Simulation summary

As_Ga in IGZO [R3m] (BTE-RTA at 300 K, ordered configuration, neutral defect density 1 × 10^20 cm^-3) was studied in HSE06 (partly with r²SCAN force constants) + T-matrix and Boltzmann transport (remark: the same calculation in r2SCAN missed its lab check; the real, disordered material conducts heat much less well), where its phonon mean free path (below which 50% of the heat is carried) equals 200 nm.